Task: estimate the r2SCAN result for an O atom (bonded to 3 In and 1 Ga; 2.54 Å from the defect) at an O vacancy (charge 0; the missing O was bonded to 1 In, 1 Ga and 1 Zn; nearest metals Ga at 1.5 Å, Zn at 1.7 Å, In at 2.3 Å, Zn at 3.0 Å and Zn at 3.2 Å) in amorphous InGaZnO4 of low density (5.24 g/cm³) (remark: not checked against measurements; a learned potential made the glass; the structure isn't a minimum in HSE06; with the core hole its sign may differ).
Answer: O 1s binding energy shift without final-state effects, relative to the O average in the defect-free film 0.18 eV and initial-state chemical shift of the O 1s XPS binding energy from the same atom's defect-free value 0.18 eV